First-principles data

We ran WC on Ge1 Ni1 Pt1 Si1 in Pmm2 (at 2.5 gigapascals) and found that its average DOS within approximately ±0.2 eV of the Fermi level is 0.245 states/eV per atom and its average Fermi velocity is 6.095 10⁵ m/s. We ran HISS on PdNiSi2 in P4/mmm and found that its average DOS within approximately ±0.2 eV of the Fermi level is 0.251 states/eV per atom and its average Fermi velocity is 8.130 10⁵ m/s.